DFT results

Within r2SCAN+rVV10, FeMoO4 (P-1) is found to have a bulk modulus K of 99 GPa. The boron interstitial in TaW3 (Fm-3m, No. 225) was studied in DFT (r2SCAN), where its binding energy (BE) of one additional B atom equals -1.55 eV, its relaxation volume of one B interstitial equals 10.0 Å3 and its total magnetic moment of the cell with one extra B atom relative to the pristine cell equals 0.00 μB. Within DFT (r2SCAN), La2FeGaO6 (P2_1/c, No. 14) is found to have a mean atomic volume of 12.0 Å3/atom. Within r2SCAN, against HSE06's band edges, Ga on Ge's site in Sr2GeO4 (Pna21) is found to have a donor transition level below the conduction band minimum of 4.16 eV. Within DFT (r2SCAN), Zr6N5 (C2/m, No. 12) is found to have a bulk modulus K of 226 GPa. Ag2ZnSiTe4 (I-4, No. 82) was studied in hybrid DFT (HSE06), where its magnetic moment per atom equals 0.00 μB/atom. Within r2SCAN+rVV10, Gd3Pt5 (P-62m, No. 189) is found to have a mean atomic volume of 20.3 Å3/atom. ZnAl2GeN4(010) (Pmn2_1, No. 31) (atoms: as cut) was studied in DFT (r2SCAN), where its semi-local DFT ionization potential (IP) equals 6.40 eV and its semilocal electron affinity χ = E_vac − EC equals 2.83 eV. Nb2W3Mo2 (R-3m, No. 166) was studied in DFT (r2SCAN), where its magnetic moment per atom equals 0.00 μB/atom. Within DFT (r2SCAN), Sc2RuGa8 (P4/mmm, No. 123) is found to have a magnetic moment per atom of 0.00 μB/atom. B3 magnesium telluride was studied in r2SCAN+rVV10 (remark: no self-trapped carrier was found), where its stabilisation energy of the self-trapped hole relative to the delocalised hole equals 0.00 eV. Within DFT (r2SCAN), CaTiF5 (C2/c, No. 15) (remark: the magnetic order is undecided) is found to have a magnetic moment per atom of 0.14 μB/atom.